Formula & Symmetry & System & Theory & Result \\
\hline
BaCl6Sn2 & C2/m, #12 & - & r2SCAN+rVV10 & average Bader volume per Ba atom 26.9 Å^3; average Bader volume per Sn atom 26.1 Å^3; average Bader volume per Cl atom 30.9 Å^3 \\
In5Ru2Sc4 & P2/m, #10 & - & r2SCAN & formation energy -0.50 eV atom⁻¹ \\
Br7CsK2Sn2 & Imm2, #44 & - & r2SCAN+rVV10 shifted to the HSE06 gap & n_a(589 nm) 2.66; RI at 589 nm (along b) 2.18; refractive index along the c axis at 589 nm 2.05 \\
NiO12P3SrTi & R3, #146 & - & r2SCAN+U & average Bader volume per Sr atom 18.4 Å^3; average Bader volume per Ni atom 7.8 Å^3; average Bader volume per Ti atom 6.8 Å^3; average Bader volume per P atom 2.8 Å^3; average Bader volume per O atom 15.2 Å^3 \\
Al3GaSc3 & Imm2, #44 & - & r2SCAN & bulk resistivity times mean free path along the axis where the product is largest 31.0 ×10⁻¹⁶ Ω m²; transport spin polarization P_t 21 % \\
CrMo5 & Cmmm, #65 & - & r2SCAN + SOC & magnetocrystalline anisotropy constant 0.057 MJ/m³; magnetic anisotropy energy (MAE) 0.032 meV per magnetic atom \\
BeCl4Cs2 & Pnma, #62 & - & r2SCAN+rVV10 & ratio of bulk modulus to shear modulus 1.86; v_l 3.06 km/s; shear-wave speed c_s 1.71 km/s; mean acoustic wave velocity 1.91 km/s; Θ_D 183 K; theoretical minimum κ_L 0.38 W/m·K \\
Ga4Pt3SnSr2 & P-4m2, #115 & - & r2SCAN & mean net atomic charge of Sr from Bader analysis 1.42 e; mean net atomic charge of Pt from Bader analysis -1.36 e; mean net atomic charge of Ga from Bader analysis 0.31 e; mean net atomic charge of Sn from Bader analysis 0.00 e \\
Al6Cu3Fe & P3m1, #156 & - & r2SCAN & 3d-projected electron count per Fe site in the occupied bands 7.2; occupied Fe 3d band center relative to the Fermi level -1.63 eV; 3d-projected electron count per Cu site in the occupied bands 9.7; occupied Cu 3d band center relative to the Fermi level -4.37 eV; 3p-projected electron count per Al site in the occupied bands 2.3; occupied Al 3p band center relative to the Fermi level -3.95 eV \\
K2UBr4F2 & C2/m & - & r2SCAN+U & m*_DOS (electrons) 21 m_0; 300 K effective density of conduction-band states N_C 2.4e+21 cm^-3; spacing of the two lowest conduction bands in the spin channel of the CBM 0.00 eV; spin splitting between the conduction band edges 0.64 eV; hole effective mass m_p* 3.8 m_0; m_dh* 2.1 m_0 \\
CsO6PuU & Imma, #74 & - & r2SCAN+U & Pu spin moment magnitude (with SOC) 2.57 Bohr magnetons; net spin magnetisation including spin-orbit coupling 2.84 μB per formula unit \\
Ac3Se2Tl & Immm, #71 & - & HSE06 & calculated band gap in the presence of spin-orbit coupling 0.00 eV \\
AlGa2RhSc4 & R-3m, #166 & - & r2SCAN & incompressibility 96 GPa \\
AuPd3Sb & C2/c, #15 & 121Sb Mössbauer spectroscopy & r2SCAN & chemical isomer shift of antimony with respect to InSb 0.47 mm/s; Sb quadrupole coupling constant -1.62 mm/s; EFG tensor eigenvalue V_zz for Sb 3.70 ×10²¹ V/m²; electric field gradient asymmetry η at the antimony nucleus 0.68 \\
O12Tl2W3Zr & R-3m, #166 & - & r2SCAN & m*_DOS (electrons) 5.9 m_0; 300 K effective density of conduction-band states N_C 3.6e+20 cm^-3; energy difference between the first and second conduction bands 0.00 eV; hole effective mass m_p* 2.7 m_0; m_dh* 11 m_0; effective density of states for holes at T = 300 K 8.6e+20 cm^-3 \\
AgC2O6Sc & C2/c, #15 & - & r2SCAN & splitting of the top two valence bands 0.00 eV \\